DFT results

Within rSCAN, rock-salt GaN [Fm-3m] (+2% uniaxial strain along [001]) is found to have an energy relative to the unstrained cell of 3.488 meV/atom and a uniaxial stress, positive in tension of 5.888 GPa. rhombohedral In5N2P2As [R3m, no. 160] was studied in DFT (PBEsol), where its volume equals 21.6 Å³ per atom.